With DFT-PBEsol, we obtain for w-Al0.67Sc0.33N:La with La at 16.7% of cation sites ((0001) film, +2% biaxial strain, one Al24Sc16La8N48 SQS) (remark: the same calculation in HSE06 missed its lab check) a calculated band gap (counting any defect levels) of 2.02 eV.
With HSE06 on r2SCAN+rVV10 geometries, we obtain for polar orthorhombic (Pca21) ZrO2 with Gd on 6.25% of the cation sites, Sc on 6.25% of the cation sites and compensating vacancies on 3.12% of the O sites (stress-free, one quasi-random Zr28Gd2Sc2O62 cell, uniform polarization reversal with the polar and spacer layers swapping roles) (remark: a more distorted form of the stress-free polar phase is lower; 4f levels left out) a calculated band gap (at the transition state) of 5.30 eV.
With G0W0@PBEsol on r2SCAN+rVV10 geometries, we obtain for a (110)-oriented rock-salt MgO/CaO superlattice (sublayers of 1 and 1 cation planes, respectively, stress-free P4/mmm structure) (remark: not checked against measurements) a calculated band gap of 5.68 eV.
With HSE06 on r2SCAN+rVV10 geometries, we obtain for La-doped polar orthorhombic Hf0.5Zr0.5O2 (Pca2₁) with La on 6.25% of cation sites and charge-compensating vacancies on 1.56% of O sites ((001) epitaxial film, biaxial strain of +2%, alloy modelled by one Hf15Zr15La2O63 SQS, spatially uniform switching by oxygen transit through the metal planes, via Pbcm) a calculated band gap (at the transition state) of 4.82 eV.
Calculations on polar orthorhombic (Pca21) Hf0.5Zr0.5O2 with Te on 12.5% of the cation sites (stress-free, one quasi-random Hf14Zr14Te4O64 cell) with DFT (LDA) (remark: not checked against measurements) yield a calculated band gap (counting any defect levels) of 2.99 eV.
Calculations on monoclinic P21/c ZrO2 doped with 37.5% Ti on the cation sites (fully relaxed, single Zr20Ti12O64 SQS) with DFT (LDA) (remark: not checked against measurements) yield a calculated band gap (counting any defect levels) of 2.65 eV.
Calculations on a periodic stack of TiO2 and SnO2 (100) layers sharing one rutile lattice (3/3 cation-layer sequence, zero stress, sp. gr. P2) with HSE06 on r2SCAN+rVV10 geometries (remark: not checked against measurements) yield a calculated band gap of 3.68 eV.
Calculations on a 5-layer stack of WS2 in AbA BaB CbC BcB CbC stacking (bottom-up stacking notation, uppercase anions) with HSE06 on r2SCAN+rVV10 geometries (remark: not checked against measurements) yield a calculated band gap of 1.69 eV.